DFT results

| compound | case | functional | total magnetic moment per atom [μ_B/atom] |
|---|---|---|---|
| VCrI6 | sheet | GGA-PBEsol | 0.6 |